- Cs2Te3 (Cmc21): WC (remark: doubtful: it includes the strain energy of another functional's geometry) E_form -0.73 eV/atom
- In6Ga2PtO8 (Fm-3m): PBEsol E_form -1.50 eV/atom
- MgLaIrSi2 (I-4m2): HSE06 (remark: doubtful: it includes the strain energy of another functional's geometry) E_form -0.81 eV/atom
- SrPdAgAs2 (P4/nmm): r²SCAN+D3(BJ)-ATM E_form -0.74 eV/atom
- Ca2Zn2SiGe (P-6m2): PBEsol E_form -0.52 eV/atom
- RuIrCo4 (Amm2): HSE06 (remark: doubtful: it includes the strain energy of another functional's geometry) E_form 0.10 eV/atom
- TiSnSe4 (C2/m): LDA (remark: doubtful: it includes the strain energy of another functional's geometry) E_form -0.64 eV/atom
- Rb2SnBr5Cl (I4mm): PBEsol E_form -1.39 eV/atom
- In4S3Se3 (Pm), sheet, 1 layer: PET-OMat-S+D3(BJ) (machine-learned potential) E_form -0.50 eV/atom
- Hf2Zr2Nb3N7 (C2/m): PET-OMat-S (machine-learned potential) E_form -1.46 eV/atom
- TaSiC2 (Cm): PBEsol E_form 0.01 eV/atom
- Mg4Au2Sn (R-3m): r²SCAN+SOC E_form -0.40 eV/atom
- NbMoCr3C2 (Cm): HSE06 E_form 0.29 eV/atom
- TaMoRuRh5 (Amm2): SOGGA E_form -0.40 eV/atom
- LaPdSb2 (P4/nmm): PET-MAD-S 1.6 (machine-learned potential) E_form -0.99 eV/atom
- YScCS (P6_3mc): HSE06 E_form -1.48 eV/atom